{"compound": "Si-I", "system": "Se_Si, charge +1, spin 1/2, about Td symmetry, nucleus: Si with 4 Si at 2.34 to 2.36 Å, 2.34 Å from the atom with the most spin, mean of 12 alike", "method": "r2SCAN on HSE06 geometries", "remark": "the isotropic part lacks core polarization", "²⁹Si isotropic hf coupling (A_xx + A_yy + A_zz)/3 [MHz]": 6.05, "²⁹Si anisotropic hyperfine parameter b (with A∥ = a + 2b) [MHz]": 0.36}